First-principles data

Crystal & Space group & Theory & Result \\
\hline
Li$_2$B$_2$O$_8$H$_4$ & P2$_1$/c & r2SCAN+rVV10 & phonon cutoff frequency 3594 cm⁻¹; maximum ω$_{LO}$(Γ) 3594 cm⁻¹; average phonon frequency 840 cm⁻¹; Debye temperature θ$_D$ from the average phonon frequency 1612 K; maximum phonon gap 2061 cm⁻¹; zero-point energy correction 156.3 meV/atom \\
SnGe$_2$O$_4$ & P4$_2$/mbc & r²SCAN & phonon cutoff frequency 657 cm⁻¹; average phonon frequency 315 cm⁻¹; Debye temperature θ$_D$ from the average phonon frequency 604 K; maximum phonon gap 0 cm⁻¹; zero-point energy correction 58.6 meV/atom; constant-volume specific heat capacity at 298 K 0.428 J g⁻¹ K⁻¹ \\